When Hf₃Nb₂Pt (Cmmm, No. 65) (lattice parameters set to Ta₃Nb₂Pt values) is calculated with DFT (r2SCAN), the N(E) within ~0.2 eV of EF is 1.038 states/eV per atom.
We ran DFT-PBEsol on Co8ZnInAl6 (Fmmm) and found that its N(E) within ~0.4 eV of EF is 0.479 states/eV per atom.